Calculated properties

Compound & Symmetry & Method & Bulk modulus B [GPa] \\
\hline
MoRu2Co & P4/mmm & DFT (PBEsol) & 313 \\
TaNi & P2$_{1}$/m & PET-OMat-S (machine-learned potential) & 201 \\
LiAgAl2Te4 & I-4 & DFT (LDA) & 42 \\
KIrSe2 & R3m & SevenNet-l3i5 (machine-learned potential) & 59 \\
IrCd$_{2}$ & Fm$\bar{3}$m & DFT (r2SCAN) & 104 \\
AlB$_{2}$P$_{2}$As & Imm2 & MACE-MPA-0 (machine-learned potential) & 96 \\
Cd4HgSe2Te3 & R3m & DFT (PBEsol) & 45 \\
NiWSe$_{4}$ & P2/c & DFT (PBEsol) & 104 \\